DFT results

formula	system	theory	remark	quadrupole coupling C_Q of ¹⁷O [MHz]
amorphous In-Zn oxide (In:Zn = 1:2)	O atom (bonded to 2 In and 2 Zn at 1.89 to 2.13 Å), defect-free, quenched sample 7	HSE06 on r2SCAN geometries	such values missed their lab check; a learned potential made the glass	2.51